First-principles data

| crystal | symmetry | case | measured | theory | remark | result |
|---|---|---|---|---|---|---|
| Na₂GeO₃ | Cmc2₁ | +1.5% equibiaxial strain in (001) | - | GLLB-SC | doubtful | directionally averaged hole effective mass (harmonic mean) 3.760 m_0 |
| ScTaO₄ | Cmmm | same cell size and shape as YTaO₄ | - | PBEsol | - | directionally averaged hole effective mass (harmonic mean) 2.542 m_0 |
| ordered SnS₀.₅Se₀.₅ | - | ultrathin sheet | - | AM05 | - | directionally averaged hole effective mass (harmonic mean) 0.339 m_0 |
| ordered In₀.₅Ga₀.₅S | - | ultrathin sheet, +0.5% equibiaxial in-plane strain | - | r²SCAN | - | directionally averaged hole effective mass (harmonic mean) 2.897 m_0; total energy per atom referenced to zero strain 0.254 meV/atom; average in-plane stress σ_2D (+ tensile, − compressive) 0.483 N/m |
| InGaAl₄Sb₆ | P3m1 | - | - | RPBE | doubtful: the gap is so narrow that the bands may be inverted | directionally averaged hole effective mass (harmonic mean) 0.113 m_0 |
| Se | P3₁21 | +3% equibiaxial strain in (0001) | unstrained Se (trigonal, P3121): hole mass 1.4 m_e (density-of-states) | LDA | - | directionally averaged hole effective mass (harmonic mean) 0.276 m_0 |
| ordered W₀.₇₅Mo₀.₂₅O₃ | Pmm2 | -3% uniaxial deformation along [001] | - | PBEsol | doubtful | directionally averaged hole effective mass (harmonic mean) 1.663 m_0 |
| ordered Mg₀.₂Zn₀.₈O | I4̄m2 | - | - | LDA | - | directionally averaged hole effective mass (harmonic mean) 0.523 m_0 |
| ordered InTe₀.₂₅Se₀.₆₂₅S₀.₁₂₅ | - | ultrathin sheet | - | PBEsol | - | directionally averaged hole effective mass (harmonic mean) 0.272 m_0 |
| PtS2 | - | sheet, +1% biaxial strain in its plane | - | r²SCAN | doubtful | directionally averaged hole effective mass (harmonic mean) 0.763 m_0 |
| cubic PbHfO₃ | Pm3̄m | - | - | LDA | - | directionally averaged hole effective mass (harmonic mean) 0.443 m_0 |
| SrPbZr₂O₆ | Pmm2 | -1.6% equibiaxial strain in (010) | - | LDA | doubtful | directionally averaged hole effective mass (harmonic mean) 1.732 m_0 |
| ordered Hf₀.₇₅Zr₀.₂₅O₂ | P4̄2m | +0.5% equibiaxial strain in (001) | - | PBE | doubtful | directionally averaged hole effective mass (harmonic mean) 1.436 m_0 |
| Bi₂OSCl₂ | P4̄m2 | - | - | PBE+D3(BJ) | doubtful | directionally averaged hole effective mass (harmonic mean) 0.737 m_0 |
| Ba₃SeTe₂ | P6̄m2 | - | - | rev-vdW-DF2 | - | directionally averaged hole effective mass (harmonic mean) 0.391 m_0; Voigt–Reuss–Hill shear modulus 18.02 GPa; polycrystalline Young's modulus (Hill) 45.72 GPa; C11 51.41 GPa; C12 22.69 GPa |
| ordered Ba₀.₅Sr₀.₅ZrO₃ | R3m | - | - | PBE | doubtful | directionally averaged hole effective mass (harmonic mean) 1.252 m_0 |